Compound	Case	Theory	Remark	Shortest bond length Ga-O [Å]	Longest bond length Ga-O [Å]	Bond length Ga-N (to the adsorbate) [Å]
clean amorphous InGaZnO<sub>4</sub>	surface Ga atom (bonded to 3 O, and to N of the adsorbate; 1.1 Å below the adsorbate-free surface's top heavy atom) beside reacted SiH3(NiPr2) (split into C6H16NSi (on Ga and O) and H (on Zn)), at a coverage of 0.86/nm²	r2SCAN+rVV10	one small patch, and a learned potential made the glass; other products may be lower	1.79	1.89	2.03